We ran DFT (PBEsol) on PbSrFeBiO₆ (space group No. 216) (remark: not the ground state) and found that its crystallographic density D_x is 8.110 g/cm^3, its mean distance to the closest neighbouring atom is 2.099 angstrom, its lattice constant a is 8.128 angstrom and its ⟨d⟩ from the Pb site to its 12 NNs is 2.879 angstrom.